{"compound": "tetragonal HfTi2P", "space_group": "P42/n, tetragonal", "method": "DFT (r2SCAN)", "shear modulus G [GPa]": 83, "Young's modulus of elasticity [GPa]": 209}
{"compound": "triclinic K2PbO2 (potassium plumbite)", "space_group": "P-1, triclinic", "method": "DFT (r2SCAN)", "crystal density [g cm⁻³]": 4.68, "decomposition energy (negative if stable) [meV atom⁻¹]": -9, "cohesive energy per atom [eV atom⁻¹]": 3.44}
{"compound": "rhombohedral Ge2TeSe", "space_group": "R-3m, rhombohedral", "method": "hybrid DFT (HSE06)", "calculated Eg^dir [eV]": 0.52, "crystal density [g cm⁻³]": 6.03, "decomposition energy (negative if stable) [meV atom⁻¹]": 90}
{"compound": "orthorhombic Nd5AgTe4", "space_group": "Immm, orthorhombic", "method": "DFT (r2SCAN)", "remark": "4f moments left out", "magnetic moment per atom [Bohr magnetons per atom]": 0.00}
{"compound": "orthorhombic CuNi3O4", "space_group": "Cmmm, orthorhombic", "method": "r2SCAN+U+rVV10", "remark": "the magnetic order is undecided", "maximum local moment m_max [μ_B]": 1.66, "μ_0M_s [T]": 0.00}
{"compound": "orthorhombic LaMg5Zn2", "space_group": "Immm, orthorhombic", "method": "DFT (r2SCAN)", "K0 [GPa]": 47}
{"compound": "hexagonal BaAl(BO3)F2 (BABF)", "space_group": "P-62c, hexagonal", "method": "DD-r2SCANH with spin-orbit coupling", "smallest vertical gap relative to the band gap Eg, both from DD-r2SCANH [eV]": 0.07}
{"compound": "tetragonal SmHf2N3", "space_group": "I4/mmm, tetragonal", "method": "DFT (r2SCAN)", "formation energy [eV atom⁻¹]": -1.74}
{"compound": "ZnAl2GeN4", "space_group": "I-42m", "system": "Sn on Zn's site", "method": "the study of a defect in HSE06 (with r2SCAN's lattice and size correction)", "donor level below the CBM (HSE06) [eV]": 0.67, "deepest defect energy level above the VBM or below the CBM, whichever is closer (DFT-HSE06) [eV]": 0.79}
{"compound": "tetragonal TlBO2 (thallium metaborate)", "space_group": "P41, tetragonal", "system": "(100) surface plane", "method": "DFT (r2SCAN)", "VBM depth below vacuum [eV]": 5.87}
{"compound": "Ba2Mg2(PO4)2(SeO3)", "space_group": "P21/c", "method": "r2SCAN+U ΔSCF, scaled to measurement", "estimated lowest 4f→5d absorption energy of Ce³⁺ [eV]": 4.24}
{"compound": "monoclinic Na2Nd2PtO6", "space_group": "C2, monoclinic", "system": "(110) surface plane", "method": "DFT (r2SCAN)", "remark": "may be polar", "E_surf [J/m^2]": 1.35}